Relaxed structures from a DFT study of these cases:
- a 2-atom Sn cluster on Ag(111)
- a single Sn adatom on Ag(111)
- a 3-atom Sn cluster on Ag(111)
- a 4-atom Sn cluster on Ag(111)
- a 5-atom Sn cluster on Ag(111)
- a 6-atom Sn cluster on Ag(111)

They can include metastable forms and reference structures, such as a clean host or a free molecule. Learned potentials proposed many of the starting structures, and made any amorphous part.

A slab (Ag64Sn), relaxed in r2SCAN+rVV10 with the first 32 atoms held:
65
Lattice="11.5315 0 0 5.7657 9.9866 0 0 0 25.6" pbc="T T F"
Ag 1.441 0.832 2
Ag 4.324 0.832 2
Ag 7.207 0.832 2
Ag 10.09 0.832 2
Ag 2.883 3.329 2
Ag 5.766 3.329 2
Ag 8.649 3.329 2
Ag 11.532 3.329 2
Ag 4.324 5.826 2
Ag 7.207 5.826 2
Ag 10.09 5.826 2
Ag 12.973 5.826 2
Ag 5.766 8.322 2
Ag 8.649 8.322 2
Ag 11.532 8.322 2
Ag 14.414 8.322 2
Ag 2.883 1.664 4.354
Ag 5.766 1.664 4.354
Ag 8.649 1.664 4.354
Ag 11.532 1.664 4.354
Ag 4.324 4.161 4.354
Ag 7.207 4.161 4.354
Ag 10.09 4.161 4.354
Ag 12.973 4.161 4.354
Ag 5.766 6.658 4.354
Ag 8.649 6.658 4.354
Ag 11.532 6.658 4.354
Ag 14.414 6.658 4.354
Ag 7.207 9.154 4.354
Ag 10.09 9.154 4.354
Ag 12.973 9.154 4.354
Ag 15.856 9.154 4.354
Ag 2.882 0.002 6.666
Ag 5.765 -0.001 6.666
Ag 8.647 0.005 6.682
Ag 4.334 2.499 6.684
Ag 7.211 2.492 6.681
Ag 10.083 2.492 6.682
Ag 12.96 2.499 6.685
Ag 2.881 4.992 6.673
Ag 5.767 4.98 6.684
Ag 8.647 4.992 6.665
Ag 11.527 4.98 6.684
Ag 7.203 7.487 6.666
Ag 10.092 7.487 6.666
Ag 12.98 7.497 6.684
Ag 15.845 7.497 6.684
Ag 5.764 9.985 6.665
Ag 1.454 0.828 9.008
Ag 4.308 0.828 9.007
Ag 7.146 0.797 9.02
Ag 10.148 0.794 9.017
Ag 2.88 3.331 9.003
Ag 8.645 3.398 9.017
Ag 4.318 5.821 9.003
Ag 7.199 5.838 9.008
Ag 10.093 5.838 9.008
Ag 12.973 5.821 9.003
Ag 5.773 8.309 9.008
Ag 8.646 8.321 9.002
Ag 11.52 8.309 9.008
Ag 5.779 3.318 9.055
Ag 11.511 3.317 9.056
Ag 14.412 8.338 9.055
Sn 8.652 1.667 11.143

A slab (Ag64Sn), relaxed in r2SCAN+rVV10 with the first 32 atoms held:
65
Lattice="11.5315 0 0 5.7657 9.9866 0 0 0 25.6" pbc="T T F"
Ag 1.441 0.832 2
Ag 4.324 0.832 2
Ag 7.207 0.832 2
Ag 10.09 0.832 2
Ag 2.883 3.329 2
Ag 5.766 3.329 2
Ag 8.649 3.329 2
Ag 11.532 3.329 2
Ag 4.324 5.826 2
Ag 7.207 5.826 2
Ag 10.09 5.826 2
Ag 12.973 5.826 2
Ag 5.766 8.322 2
Ag 8.649 8.322 2
Ag 11.532 8.322 2
Ag 14.414 8.322 2
Ag 2.883 1.664 4.354
Ag 5.766 1.664 4.354
Ag 8.649 1.664 4.354
Ag 11.532 1.664 4.354
Ag 4.324 4.161 4.354
Ag 7.207 4.161 4.354
Ag 10.09 4.161 4.354
Ag 12.973 4.161 4.354
Ag 5.766 6.658 4.354
Ag 8.649 6.658 4.354
Ag 11.532 6.658 4.354
Ag 14.414 6.658 4.354
Ag 7.207 9.154 4.354
Ag 10.09 9.154 4.354
Ag 12.973 9.154 4.354
Ag 15.856 9.154 4.354
Ag 0.013 0.004 6.689
Ag 8.639 0.004 6.688
Ag 1.446 2.486 6.689
Ag 4.326 2.496 6.671
Ag 7.206 2.486 6.689
Ag 10.092 2.497 6.678
Ag 2.881 4.991 6.671
Ag 5.769 4.992 6.672
Ag 8.659 5.002 6.689
Ag 11.524 5.002 6.688
Ag 4.326 7.494 6.671
Ag 7.21 7.491 6.671
Ag 10.091 7.497 6.686
Ag 12.974 7.49 6.67
Ag 8.656 9.984 6.685
Ag 11.527 9.984 6.686
Ag 10.093 0.837 9.01
Ag 4.326 0.9 9.027
Ag 2.879 3.346 9.016
Ag 5.773 3.344 9.015
Ag 8.654 3.328 9.012
Ag 11.531 3.327 9.01
Ag 4.325 5.827 9.01
Ag 7.2 5.815 9.015
Ag 12.983 5.817 9.013
Ag 5.751 8.32 9.015
Ag 8.593 8.29 9.027
Ag 11.591 8.29 9.026
Ag 14.428 8.321 9.013
Ag 1.46 0.824 9.064
Ag 7.194 0.825 9.06
Ag 10.092 5.843 9.06
Sn 10.093 9.154 11.158

A slab (Ag64Sn), relaxed in RPBE with the first 32 atoms held:
65
Lattice="11.9102 0 0 5.9551 10.3145 0 0 0 26.4407" pbc="T T F"
Ag 1.488 0.859 2.066
Ag 4.466 0.859 2.066
Ag 7.444 0.859 2.066
Ag 10.421 0.859 2.066
Ag 2.978 3.438 2.066
Ag 5.955 3.438 2.066
Ag 8.933 3.438 2.066
Ag 11.911 3.438 2.066
Ag 4.466 6.017 2.066
Ag 7.444 6.017 2.066
Ag 10.421 6.017 2.066
Ag 13.399 6.017 2.066
Ag 5.955 8.595 2.066
Ag 8.933 8.595 2.066
Ag 11.911 8.595 2.066
Ag 14.887 8.595 2.066
Ag 2.978 1.719 4.497
Ag 5.955 1.719 4.497
Ag 8.933 1.719 4.497
Ag 11.911 1.719 4.497
Ag 4.466 4.298 4.497
Ag 7.444 4.298 4.497
Ag 10.421 4.298 4.497
Ag 13.399 4.298 4.497
Ag 5.955 6.877 4.497
Ag 8.933 6.877 4.497
Ag 11.911 6.877 4.497
Ag 14.887 6.877 4.497
Ag 7.444 9.455 4.497
Ag 10.421 9.455 4.497
Ag 13.399 9.455 4.497
Ag 16.377 9.455 4.497
Ag 2.978 0.004 6.878
Ag 5.961 0.003 6.885
Ag 8.933 0.009 6.896
Ag 11.904 0.003 6.884
Ag 4.48 2.583 6.898
Ag 7.452 2.574 6.896
Ag 10.413 2.574 6.896
Ag 13.385 2.583 6.899
Ag 5.958 5.142 6.898
Ag 11.907 5.142 6.899
Ag 2.977 5.157 6.884
Ag 8.933 5.15 6.884
Ag 7.44 7.734 6.878
Ag 10.425 7.734 6.878
Ag 13.41 7.745 6.899
Ag 16.365 7.745 6.899
Ag 7.388 0.827 9.336
Ag 10.478 0.826 9.335
Ag 1.503 0.856 9.294
Ag 4.452 0.856 9.293
Ag 2.977 3.443 9.29
Ag 5.977 3.425 9.35
Ag 8.932 3.504 9.335
Ag 4.461 6.014 9.29
Ag 7.439 6.031 9.294
Ag 10.425 6.031 9.294
Ag 13.403 6.014 9.29
Ag 5.965 8.584 9.294
Ag 8.933 8.595 9.289
Ag 11.9 8.584 9.294
Ag 11.886 3.424 9.351
Ag 14.887 8.621 9.35
Sn 8.935 1.72 11.507

A slab (Ag64Sn), relaxed in PBEsol with the first 32 atoms held:
65
Lattice="11.467 0 0 5.7335 9.9307 0 0 0 25.4569" pbc="T T F"
Ag 1.433 0.827 1.989
Ag 4.3 0.827 1.989
Ag 7.167 0.827 1.989
Ag 10.034 0.827 1.989
Ag 2.867 3.31 1.989
Ag 5.734 3.31 1.989
Ag 8.601 3.31 1.989
Ag 11.467 3.31 1.989
Ag 4.3 5.793 1.989
Ag 7.167 5.793 1.989
Ag 10.034 5.793 1.989
Ag 12.901 5.793 1.989
Ag 5.734 8.275 1.989
Ag 8.601 8.275 1.989
Ag 11.467 8.275 1.989
Ag 14.333 8.275 1.989
Ag 2.867 1.655 4.33
Ag 5.734 1.655 4.33
Ag 8.601 1.655 4.33
Ag 11.467 1.655 4.33
Ag 4.3 4.138 4.33
Ag 7.167 4.138 4.33
Ag 10.034 4.138 4.33
Ag 12.901 4.138 4.33
Ag 5.734 6.621 4.33
Ag 8.601 6.621 4.33
Ag 11.467 6.621 4.33
Ag 14.333 6.621 4.33
Ag 7.167 9.103 4.33
Ag 10.034 9.103 4.33
Ag 12.9 9.103 4.33
Ag 15.767 9.103 4.33
Ag 2.865 0.002 6.625
Ag 5.733 -0.001 6.625
Ag 8.598 0.005 6.641
Ag 4.31 2.485 6.643
Ag 7.171 2.478 6.641
Ag 10.026 2.478 6.641
Ag 12.887 2.485 6.644
Ag 2.865 4.964 6.632
Ag 5.734 4.952 6.643
Ag 8.599 4.964 6.624
Ag 11.463 4.952 6.644
Ag 7.163 7.445 6.626
Ag 10.035 7.445 6.625
Ag 12.908 7.455 6.644
Ag 15.757 7.455 6.643
Ag 5.732 9.929 6.624
Ag 1.446 0.823 8.945
Ag 4.284 0.823 8.945
Ag 2.864 3.312 8.94
Ag 4.294 5.789 8.941
Ag 7.159 5.806 8.945
Ag 10.036 5.805 8.945
Ag 12.901 5.789 8.941
Ag 5.741 8.262 8.945
Ag 8.598 8.274 8.94
Ag 11.455 8.263 8.945
Ag 7.106 0.792 8.957
Ag 10.091 0.79 8.955
Ag 5.747 3.299 8.992
Ag 11.447 3.299 8.994
Ag 8.597 3.378 8.954
Ag 14.331 8.292 8.992
Sn 8.604 1.658 11.068

A slab (Ag64Sn2), relaxed in r2SCAN+rVV10 with the first 32 atoms held:
66
Lattice="11.5315 0 0 5.7657 9.9866 0 0 0 25.6" pbc="T T F"
Ag 1.441 0.832 2
Ag 4.324 0.832 2
Ag 7.207 0.832 2
Ag 10.09 0.832 2
Ag 2.883 3.329 2
Ag 5.766 3.329 2
Ag 8.649 3.329 2
Ag 11.532 3.329 2
Ag 4.324 5.826 2
Ag 7.207 5.826 2
Ag 10.09 5.826 2
Ag 12.973 5.826 2
Ag 5.766 8.322 2
Ag 8.649 8.322 2
Ag 11.532 8.322 2
Ag 14.414 8.322 2
Ag 2.883 1.664 4.354
Ag 5.766 1.664 4.354
Ag 8.649 1.664 4.354
Ag 11.532 1.664 4.354
Ag 4.324 4.161 4.354
Ag 7.207 4.161 4.354
Ag 10.09 4.161 4.354
Ag 12.973 4.161 4.354
Ag 5.766 6.658 4.354
Ag 8.649 6.658 4.354
Ag 11.532 6.658 4.354
Ag 14.414 6.658 4.354
Ag 7.207 9.154 4.354
Ag 10.09 9.154 4.354
Ag 12.973 9.154 4.354
Ag 15.856 9.154 4.354
Ag 5.765 -0.001 6.664
Ag 8.655 0.007 6.677
Ag 11.529 0.009 6.688
Ag 1.446 2.489 6.665
Ag 4.322 2.498 6.675
Ag 7.217 2.498 6.677
Ag 10.097 2.5 6.67
Ag 5.773 4.996 6.678
Ag 8.656 4.986 6.688
Ag 11.527 5.001 6.665
Ag 14.407 4.989 6.688
Ag 4.33 7.494 6.678
Ag 7.204 7.488 6.691
Ag 10.085 7.487 6.675
Ag 12.973 7.487 6.676
Ag 8.643 9.983 6.675
Ag 1.48 0.804 9.04
Ag 4.332 0.825 9.009
Ag 7.187 0.82 9.008
Ag 10.045 0.823 9.035
Ag 2.903 3.32 9.032
Ag 5.76 3.328 9.007
Ag 8.62 3.294 9.036
Ag 11.608 3.372 8.954
Ag 4.325 5.826 9.01
Ag 7.207 5.82 9.03
Ag 12.975 5.846 9.032
Ag 10.085 5.874 9.038
Ag 5.761 8.324 9.03
Ag 8.646 8.321 9.011
Ag 11.529 8.333 9.01
Ag 14.41 8.316 9.007
Sn 11.545 1.682 11.26
Sn 10.117 4.173 11.26

A slab (Ag64Sn2), relaxed in r2SCAN+rVV10 with the first 32 atoms held:
66
Lattice="11.5315 0 0 5.7657 9.9866 0 0 0 25.6" pbc="T T F"
Ag 1.441 0.832 2
Ag 4.324 0.832 2
Ag 7.207 0.832 2
Ag 10.09 0.832 2
Ag 2.883 3.329 2
Ag 5.766 3.329 2
Ag 8.649 3.329 2
Ag 11.532 3.329 2
Ag 4.324 5.826 2
Ag 7.207 5.826 2
Ag 10.09 5.826 2
Ag 12.973 5.826 2
Ag 5.766 8.322 2
Ag 8.649 8.322 2
Ag 11.532 8.322 2
Ag 14.414 8.322 2
Ag 2.883 1.664 4.354
Ag 5.766 1.664 4.354
Ag 8.649 1.664 4.354
Ag 11.532 1.664 4.354
Ag 4.324 4.161 4.354
Ag 7.207 4.161 4.354
Ag 10.09 4.161 4.354
Ag 12.973 4.161 4.354
Ag 5.766 6.658 4.354
Ag 8.649 6.658 4.354
Ag 11.532 6.658 4.354
Ag 14.414 6.658 4.354
Ag 7.207 9.154 4.354
Ag 10.09 9.154 4.354
Ag 12.973 9.154 4.354
Ag 15.856 9.154 4.354
Ag 8.646 0 6.673
Ag 4.324 2.495 6.68
Ag 7.206 2.487 6.69
Ag 10.078 2.5 6.665
Ag 12.96 2.489 6.689
Ag 5.755 4.986 6.692
Ag 8.637 4.986 6.677
Ag 11.526 4.987 6.674
Ag 14.413 4.994 6.677
Ag 7.195 7.481 6.674
Ag 10.082 7.486 6.664
Ag 12.972 7.495 6.679
Ag 15.844 7.495 6.689
Ag 5.764 9.974 6.664
Ag 8.639 9.983 6.679
Ag 11.532 9.984 6.679
Ag 1.452 0.82 9.035
Ag 4.306 0.827 9.011
Ag 7.158 0.794 9.035
Ag 10.162 0.874 8.955
Ag 2.878 3.327 9.012
Ag 5.755 3.32 9.036
Ag 8.636 3.366 9.042
Ag 11.531 3.351 9.03
Ag 4.312 5.823 9.033
Ag 7.201 5.816 9.013
Ag 10.083 5.829 9.008
Ag 12.964 5.82 9.007
Ag 5.803 8.286 9.033
Ag 8.652 8.309 9.013
Ag 11.502 8.305 9.009
Ag 14.361 8.315 9.046
Sn 8.643 1.626 11.262
Sn 15.893 9.155 11.255

A slab (Ag64Sn2), relaxed in RPBE with the first 32 atoms held:
66
Lattice="11.9102 0 0 5.9551 10.3145 0 0 0 26.4407" pbc="T T F"
Ag 1.488 0.859 2.066
Ag 4.466 0.859 2.066
Ag 7.444 0.859 2.066
Ag 10.421 0.859 2.066
Ag 2.978 3.438 2.066
Ag 5.955 3.438 2.066
Ag 8.933 3.438 2.066
Ag 11.911 3.438 2.066
Ag 4.466 6.017 2.066
Ag 7.444 6.017 2.066
Ag 10.421 6.017 2.066
Ag 13.399 6.017 2.066
Ag 5.955 8.595 2.066
Ag 8.933 8.595 2.066
Ag 11.911 8.595 2.066
Ag 14.887 8.595 2.066
Ag 2.978 1.719 4.497
Ag 5.955 1.719 4.497
Ag 8.933 1.719 4.497
Ag 11.911 1.719 4.497
Ag 4.466 4.298 4.497
Ag 7.444 4.298 4.497
Ag 10.421 4.298 4.497
Ag 13.399 4.298 4.497
Ag 5.955 6.877 4.497
Ag 8.933 6.877 4.497
Ag 11.911 6.877 4.497
Ag 14.887 6.877 4.497
Ag 7.444 9.455 4.497
Ag 10.421 9.455 4.497
Ag 13.399 9.455 4.497
Ag 16.377 9.455 4.497
Ag 8.943 0.01 6.893
Ag 11.904 0.011 6.903
Ag 1.486 2.57 6.881
Ag 4.461 2.579 6.885
Ag 7.458 2.582 6.893
Ag 10.427 2.581 6.886
Ag 8.939 5.146 6.903
Ag 5.961 5.159 6.886
Ag 11.902 5.159 6.881
Ag 14.877 5.151 6.9
Ag 4.471 7.74 6.887
Ag 7.437 7.732 6.9
Ag 10.412 7.726 6.888
Ag 13.397 7.731 6.886
Ag 8.919 10.312 6.889
Ag 11.907 10.312 6.873
Ag 1.521 0.832 9.346
Ag 4.471 0.85 9.29
Ag 7.419 0.845 9.289
Ag 10.374 0.851 9.348
Ag 2.995 3.427 9.316
Ag 5.945 3.435 9.289
Ag 8.904 3.401 9.349
Ag 11.989 3.484 9.26
Ag 4.466 6.017 9.293
Ag 7.441 6.01 9.314
Ag 13.398 6.038 9.317
Ag 10.414 6.059 9.345
Ag 5.948 8.595 9.314
Ag 8.929 8.594 9.291
Ag 11.904 8.605 9.29
Ag 14.88 8.588 9.289
Sn 11.924 1.762 11.613
Sn 10.469 4.294 11.614

A slab (Ag64Sn2), relaxed in PBEsol with the first 32 atoms held:
66
Lattice="11.467 0 0 5.7335 9.9307 0 0 0 25.4569" pbc="T T F"
Ag 1.433 0.827 1.989
Ag 4.3 0.827 1.989
Ag 7.167 0.827 1.989
Ag 10.034 0.827 1.989
Ag 2.867 3.31 1.989
Ag 5.734 3.31 1.989
Ag 8.601 3.31 1.989
Ag 11.467 3.31 1.989
Ag 4.3 5.793 1.989
Ag 7.167 5.793 1.989
Ag 10.034 5.793 1.989
Ag 12.901 5.793 1.989
Ag 5.734 8.275 1.989
Ag 8.601 8.275 1.989
Ag 11.467 8.275 1.989
Ag 14.333 8.275 1.989
Ag 2.867 1.655 4.33
Ag 5.734 1.655 4.33
Ag 8.601 1.655 4.33
Ag 11.467 1.655 4.33
Ag 4.3 4.138 4.33
Ag 7.167 4.138 4.33
Ag 10.034 4.138 4.33
Ag 12.901 4.138 4.33
Ag 5.734 6.621 4.33
Ag 8.601 6.621 4.33
Ag 11.467 6.621 4.33
Ag 14.333 6.621 4.33
Ag 7.167 9.103 4.33
Ag 10.034 9.103 4.33
Ag 12.9 9.103 4.33
Ag 15.767 9.103 4.33
Ag 8.603 0.005 6.637
Ag 11.462 0.007 6.649
Ag 1.435 2.472 6.626
Ag 4.295 2.482 6.636
Ag 7.173 2.482 6.638
Ag 10.037 2.484 6.636
Ag 5.738 4.966 6.64
Ag 8.604 4.957 6.649
Ag 11.459 4.972 6.626
Ag 14.324 4.96 6.649
Ag 10.025 7.445 6.634
Ag 12.897 7.443 6.637
Ag 4.303 7.451 6.64
Ag 8.593 9.925 6.634
Ag 11.464 9.929 6.626
Ag 7.161 7.444 6.653
Ag 4.306 0.819 8.949
Ag 5.723 3.307 8.948
Ag 11.537 3.35 8.905
Ag 11.463 8.284 8.949
Ag 14.326 8.267 8.948
Ag 1.472 0.794 8.981
Ag 7.144 0.814 8.95
Ag 9.985 0.815 8.983
Ag 2.881 3.3 8.972
Ag 8.567 3.274 8.985
Ag 4.299 5.792 8.952
Ag 7.165 5.785 8.976
Ag 10.024 5.844 8.98
Ag 12.898 5.81 8.973
Ag 5.726 8.277 8.976
Ag 8.595 8.273 8.954
Sn 11.485 1.652 11.181
Sn 10.044 4.16 11.181

A slab (Ag64Sn3), relaxed in r2SCAN+rVV10 with the first 32 atoms held:
67
Lattice="11.5315 0 0 5.7657 9.9866 0 0 0 25.6" pbc="T T F"
Ag 1.441 0.832 2
Ag 4.324 0.832 2
Ag 7.207 0.832 2
Ag 10.09 0.832 2
Ag 2.883 3.329 2
Ag 5.766 3.329 2
Ag 8.649 3.329 2
Ag 11.532 3.329 2
Ag 4.324 5.826 2
Ag 7.207 5.826 2
Ag 10.09 5.826 2
Ag 12.973 5.826 2
Ag 5.766 8.322 2
Ag 8.649 8.322 2
Ag 11.532 8.322 2
Ag 14.414 8.322 2
Ag 2.883 1.664 4.354
Ag 5.766 1.664 4.354
Ag 8.649 1.664 4.354
Ag 11.532 1.664 4.354
Ag 4.324 4.161 4.354
Ag 7.207 4.161 4.354
Ag 10.09 4.161 4.354
Ag 12.973 4.161 4.354
Ag 5.766 6.658 4.354
Ag 8.649 6.658 4.354
Ag 11.532 6.658 4.354
Ag 14.414 6.658 4.354
Ag 7.207 9.154 4.354
Ag 10.09 9.154 4.354
Ag 12.973 9.154 4.354
Ag 15.856 9.154 4.354
Ag 5.765 0.001 6.688
Ag 4.317 2.492 6.689
Ag 7.213 2.492 6.689
Ag 10.095 2.491 6.685
Ag 12.966 2.491 6.685
Ag 2.883 4.991 6.688
Ag 5.765 5 6.688
Ag 8.646 4.991 6.688
Ag 11.53 4.993 6.672
Ag 7.205 7.497 6.685
Ag 10.089 7.489 6.672
Ag 12.972 7.489 6.672
Ag 15.855 7.496 6.684
Ag 5.765 9.986 6.674
Ag 8.641 9.983 6.685
Ag 14.42 9.983 6.684
Ag 4.339 0.829 9.036
Ag 7.191 0.829 9.036
Ag 1.487 0.858 9.019
Ag 10.042 0.858 9.019
Ag 2.888 3.342 9.036
Ag 5.764 3.327 9.021
Ag 8.641 3.342 9.037
Ag 11.53 3.384 9.037
Ag 4.313 5.812 9.036
Ag 7.215 5.812 9.037
Ag 10.095 5.828 9.021
Ag 12.965 5.828 9.02
Ag 5.763 8.267 9.02
Ag 8.695 8.293 9.037
Ag 11.53 8.313 9.02
Ag 14.364 8.292 9.035
Sn 11.528 1.747 11.325
Sn 7.275 9.112 11.325
Sn 15.778 9.112 11.324

A slab (Ag64Sn3), relaxed in r2SCAN+rVV10 with the first 32 atoms held:
67
Lattice="11.5315 0 0 5.7657 9.9866 0 0 0 25.6" pbc="T T F"
Ag 1.441 0.832 2
Ag 4.324 0.832 2
Ag 7.207 0.832 2
Ag 10.09 0.832 2
Ag 2.883 3.329 2
Ag 5.766 3.329 2
Ag 8.649 3.329 2
Ag 11.532 3.329 2
Ag 4.324 5.826 2
Ag 7.207 5.826 2
Ag 10.09 5.826 2
Ag 12.973 5.826 2
Ag 5.766 8.322 2
Ag 8.649 8.322 2
Ag 11.532 8.322 2
Ag 14.414 8.322 2
Ag 2.883 1.664 4.354
Ag 5.766 1.664 4.354
Ag 8.649 1.664 4.354
Ag 11.532 1.664 4.354
Ag 4.324 4.161 4.354
Ag 7.207 4.161 4.354
Ag 10.09 4.161 4.354
Ag 12.973 4.161 4.354
Ag 5.766 6.658 4.354
Ag 8.649 6.658 4.354
Ag 11.532 6.658 4.354
Ag 14.414 6.658 4.354
Ag 7.207 9.154 4.354
Ag 10.09 9.154 4.354
Ag 12.973 9.154 4.354
Ag 15.856 9.154 4.354
Ag 2.874 0.002 6.676
Ag 5.763 0.006 6.687
Ag 8.652 0.001 6.675
Ag 1.441 2.497 6.68
Ag 4.318 2.495 6.684
Ag 7.207 2.494 6.684
Ag 10.084 2.497 6.679
Ag 5.763 4.992 6.685
Ag 8.647 4.989 6.684
Ag 11.529 4.985 6.676
Ag 14.41 4.989 6.684
Ag 7.203 7.491 6.684
Ag 10.081 7.484 6.687
Ag 12.977 7.484 6.687
Ag 15.854 7.491 6.684
Ag 5.763 9.981 6.68
Ag 1.479 0.806 9.023
Ag 4.334 0.83 9.034
Ag 7.19 0.83 9.035
Ag 10.045 0.807 9.021
Ag 5.761 3.333 9.02
Ag 2.921 3.351 9.045
Ag 8.601 3.352 9.044
Ag 11.526 3.374 9.022
Ag 4.326 5.82 9.02
Ag 7.197 5.82 9.021
Ag 10.079 5.835 9.035
Ag 12.975 5.835 9.035
Ag 5.762 8.27 9.045
Ag 8.652 8.308 9.035
Ag 11.528 8.32 9.014
Ag 14.404 8.308 9.035
Sn 1.506 2.538 11.336
Sn 10.011 2.536 11.337
Sn 5.76 9.903 11.337

A slab (Ag64Sn3), relaxed in r2SCAN+rVV10 with the first 32 atoms held:
67
Lattice="11.5315 0 0 5.7657 9.9866 0 0 0 25.6" pbc="T T F"
Ag 1.441 0.832 2
Ag 4.324 0.832 2
Ag 7.207 0.832 2
Ag 10.09 0.832 2
Ag 2.883 3.329 2
Ag 5.766 3.329 2
Ag 8.649 3.329 2
Ag 11.532 3.329 2
Ag 4.324 5.826 2
Ag 7.207 5.826 2
Ag 10.09 5.826 2
Ag 12.973 5.826 2
Ag 5.766 8.322 2
Ag 8.649 8.322 2
Ag 11.532 8.322 2
Ag 14.414 8.322 2
Ag 2.883 1.664 4.354
Ag 5.766 1.664 4.354
Ag 8.649 1.664 4.354
Ag 11.532 1.664 4.354
Ag 4.324 4.161 4.354
Ag 7.207 4.161 4.354
Ag 10.09 4.161 4.354
Ag 12.973 4.161 4.354
Ag 5.766 6.658 4.354
Ag 8.649 6.658 4.354
Ag 11.532 6.658 4.354
Ag 14.414 6.658 4.354
Ag 7.207 9.154 4.354
Ag 10.09 9.154 4.354
Ag 12.973 9.154 4.354
Ag 15.856 9.154 4.354
Ag 0.004 0 6.671
Ag 5.768 0.001 6.688
Ag 8.648 0.004 6.676
Ag 1.444 2.498 6.657
Ag 4.338 2.506 6.675
Ag 7.21 2.505 6.677
Ag 10.083 2.507 6.681
Ag 2.886 4.995 6.671
Ag 5.776 4.995 6.68
Ag 8.642 5 6.682
Ag 11.522 5 6.681
Ag 4.332 7.488 6.687
Ag 7.214 7.484 6.68
Ag 10.086 7.488 6.678
Ag 12.972 7.494 6.676
Ag 8.65 9.975 6.675
Ag 1.44 0.848 9.002
Ag 4.323 0.838 8.999
Ag 7.212 0.831 9.024
Ag 10.095 0.831 9.005
Ag 2.872 3.328 9.003
Ag 5.719 3.3 9.03
Ag 8.686 3.314 9.033
Ag 11.552 3.321 9.005
Ag 4.299 5.826 9.019
Ag 10.124 5.805 9.033
Ag 12.978 5.828 9.006
Ag 7.146 5.864 9.03
Ag 5.757 8.349 9.019
Ag 11.539 8.325 9.024
Ag 14.414 8.327 9.011
Ag 8.654 8.384 9.032
Sn 7.137 4.081 11.262
Sn 8.685 6.77 11.261
Sn 8.265 5.22 13.561

A slab (Ag64Sn3), relaxed in r2SCAN+rVV10 with the first 32 atoms held:
67
Lattice="11.5315 0 0 5.7657 9.9866 0 0 0 25.6" pbc="T T F"
Ag 1.441 0.832 2
Ag 4.324 0.832 2
Ag 7.207 0.832 2
Ag 10.09 0.832 2
Ag 2.883 3.329 2
Ag 5.766 3.329 2
Ag 8.649 3.329 2
Ag 11.532 3.329 2
Ag 4.324 5.826 2
Ag 7.207 5.826 2
Ag 10.09 5.826 2
Ag 12.973 5.826 2
Ag 5.766 8.322 2
Ag 8.649 8.322 2
Ag 11.532 8.322 2
Ag 14.414 8.322 2
Ag 2.883 1.664 4.354
Ag 5.766 1.664 4.354
Ag 8.649 1.664 4.354
Ag 11.532 1.664 4.354
Ag 4.324 4.161 4.354
Ag 7.207 4.161 4.354
Ag 10.09 4.161 4.354
Ag 12.973 4.161 4.354
Ag 5.766 6.658 4.354
Ag 8.649 6.658 4.354
Ag 11.532 6.658 4.354
Ag 14.414 6.658 4.354
Ag 7.207 9.154 4.354
Ag 10.09 9.154 4.354
Ag 12.973 9.154 4.354
Ag 15.856 9.154 4.354
Ag 8.648 -0.001 6.668
Ag 1.442 2.497 6.664
Ag 4.325 2.503 6.673
Ag 7.204 2.508 6.69
Ag 10.079 2.5 6.684
Ag 2.891 4.99 6.674
Ag 5.761 4.99 6.655
Ag 8.654 4.994 6.658
Ag 11.523 4.997 6.678
Ag 4.332 7.48 6.69
Ag 7.21 7.495 6.658
Ag 10.085 7.487 6.678
Ag 12.971 7.489 6.676
Ag 5.763 9.976 6.684
Ag 8.648 9.976 6.679
Ag 11.53 9.985 6.676
Ag 7.204 5.827 8.921
Ag 1.432 0.836 9.01
Ag 4.324 0.832 8.999
Ag 7.214 0.831 9.01
Ag 10.086 0.831 9.01
Ag 2.86 3.315 9.011
Ag 5.746 3.283 9.037
Ag 11.53 3.32 9.01
Ag 4.278 5.831 9.041
Ag 10.141 5.812 9.037
Ag 12.975 5.826 8.999
Ag 11.55 8.333 9.01
Ag 14.417 8.329 9.01
Ag 8.662 8.37 9.039
Ag 8.647 3.336 9.055
Ag 5.77 8.321 9.053
Sn 5.837 5.026 11.238
Sn 8.575 6.611 11.23
Sn 7.265 5.722 13.545

A slab (Ag64Sn3), relaxed in RPBE with the first 32 atoms held:
67
Lattice="11.9102 0 0 5.9551 10.3145 0 0 0 26.4407" pbc="T T F"
Ag 1.488 0.859 2.066
Ag 4.466 0.859 2.066
Ag 7.444 0.859 2.066
Ag 10.421 0.859 2.066
Ag 2.978 3.438 2.066
Ag 5.955 3.438 2.066
Ag 8.933 3.438 2.066
Ag 11.911 3.438 2.066
Ag 4.466 6.017 2.066
Ag 7.444 6.017 2.066
Ag 10.421 6.017 2.066
Ag 13.399 6.017 2.066
Ag 5.955 8.595 2.066
Ag 8.933 8.595 2.066
Ag 11.911 8.595 2.066
Ag 14.887 8.595 2.066
Ag 2.978 1.719 4.497
Ag 5.955 1.719 4.497
Ag 8.933 1.719 4.497
Ag 11.911 1.719 4.497
Ag 4.466 4.298 4.497
Ag 7.444 4.298 4.497
Ag 10.421 4.298 4.497
Ag 13.399 4.298 4.497
Ag 5.955 6.877 4.497
Ag 8.933 6.877 4.497
Ag 11.911 6.877 4.497
Ag 14.887 6.877 4.497
Ag 7.444 9.455 4.497
Ag 10.421 9.455 4.497
Ag 13.399 9.455 4.497
Ag 16.377 9.455 4.497
Ag 0 0 6.894
Ag 5.955 0.003 6.893
Ag 4.459 2.574 6.895
Ag 7.452 2.574 6.895
Ag 10.43 2.568 6.899
Ag 13.391 2.568 6.899
Ag 2.98 5.155 6.893
Ag 5.955 5.166 6.895
Ag 8.93 5.155 6.893
Ag 11.91 5.153 6.883
Ag 7.439 7.748 6.899
Ag 10.418 7.738 6.883
Ag 13.403 7.738 6.883
Ag 16.381 7.747 6.899
Ag 8.92 10.312 6.899
Ag 14.9 10.312 6.899
Ag 1.545 0.892 9.328
Ag 4.486 0.856 9.313
Ag 7.424 0.856 9.314
Ag 10.365 0.892 9.328
Ag 5.955 3.438 9.3
Ag 2.985 3.457 9.313
Ag 8.925 3.457 9.313
Ag 11.91 3.491 9.337
Ag 4.453 6.001 9.313
Ag 7.457 6.001 9.313
Ag 10.43 6.021 9.296
Ag 13.39 6.021 9.296
Ag 5.955 8.53 9.328
Ag 8.978 8.569 9.337
Ag 11.91 8.586 9.296
Ag 14.842 8.569 9.337
Sn 11.909 1.783 11.674
Sn 7.498 9.423 11.674
Sn 16.32 9.423 11.674
